Computed values

* a-SiO$_{2}$ (1.4 free OH nm⁻²), etch step (*O)2SiF2 + H2O(g) → (*O)SiF2(OH) + *OH (H2O breaking the Si-O back bond; once the site has reacted with 1 HF), at the Si that starts bonded to F at 1.58, F at 1.58, O at 1.59 and O at 1.60 Å, whose 1.60 Å bond breaks, 1.45 nm² cell: transition-state theory on RPBE//r²SCAN+rVV10 (remark: r2SCAN+rVV10 missed its lab check on barriers; one patch of a glass that a learned potential made; one site of one small amorphous model; the surface is metastable, as it has a lower form) common logarithm of the rate in s⁻¹ per empty site for crossing the barrier from the gas at 1 Torr and 25 °C -16.2, common logarithm of the rate in s⁻¹ per empty site for crossing the barrier from the gas at 1 Torr and 250 °C -8.4, common logarithm of the rate in s⁻¹ per empty site for crossing the barrier from the gas at 1 Torr and 600 °C -4.1
* ZnInGaO$_{4}$ (indium gallium zinc oxide) (space group #160), Co$_{\mathrm{In}}$, ordered model, neutral, 1e20 defects/cm³: PBEsol (partly with r²SCAN force constants) + T-matrix and Boltzmann transport (remark: the same calculation in r2SCAN missed its lab check; the real, disordered material conducts heat much less well) κ$_{L}$ (⊥ c, 300 K) 23.4 W/mK, κ$_{ph}$(300 K) along c 17.7 W/mK